First-principles data

Ge2MoCrTe6 (R3, No. 146)
functional: PBE+D3(BJ)
density of states N(E) averaged over approximately EF ± 0.2 eV: 0.346 states/eV per atom
spin polarization near the Fermi level: 9.73 %
largest atomic spin magnetic moment: 2.804 μ_B

Li4ZrTiSi2O10 (P4mm, No. 99)
functional: revTPSS
remark: doubtful: it includes the strain energy of another functional's geometry
formation energy from the elements: -2.77 eV atom⁻¹

TiSiO4 (P321), B substituting for Si, 1 in 6
functional: DFT (PBEsol)
substitution energy: 4.22 eV

Mn2ZnAl(110) (P4/mmm, No. 123), film thickness 3.8 Å
functional: PET-OMat-S (machine-learned potential)
γ_surf: 1.64 J/m²